Simulation summary

La₈P₃Te₄S (R3̄m); r2SCAN+rVV10; plasma energy: 2.88 eV; r.m.s. Fermi speed: 4.73 ×10⁵ m/s; electrical resistivity times electron MFP: 30.1 ×10⁻¹⁶ Ω m²; smallest principal plasma frequency: 2.18 eV; highest plasma frequency ω_p in any direction: 3.18 eV; ρ_0λ along the best axis: 25.5 ×10⁻¹⁶ Ω m²
ScNi3Ge2 (P6/mmm); DFT-r2SCAN; plasma energy: 4.30 eV; r.m.s. Fermi speed: 4.16 ×10⁵ m/s; electrical resistivity times electron MFP: 12.4 ×10⁻¹⁶ Ω m²; smallest principal plasma frequency: 3.22 eV; highest plasma frequency ω_p in any direction: 5.90 eV; ρ_0λ along the best axis: 7.66 ×10⁻¹⁶ Ω m²
CaAg₃Sb₂ (Immm); DFT-r2SCAN; plasma energy: 1.55 eV; r.m.s. Fermi speed: 3.75 ×10⁵ m/s; electrical resistivity times electron MFP: 93.9 ×10⁻¹⁶ Ω m²; smallest principal plasma frequency: 0.93 eV; highest plasma frequency ω_p in any direction: 2.30 eV; ρ_0λ along the best axis: 52.5 ×10⁻¹⁶ Ω m²
BaGa₂Si₂ (Pnma); DFT-r2SCAN; plasma energy: 1.64 eV; r.m.s. Fermi speed: 4.45 ×10⁵ m/s; electrical resistivity times electron MFP: 87.8 ×10⁻¹⁶ Ω m²; smallest principal plasma frequency: 1.03 eV; highest plasma frequency ω_p in any direction: 2.25 eV; ρ_0λ along the best axis: 50.2 ×10⁻¹⁶ Ω m²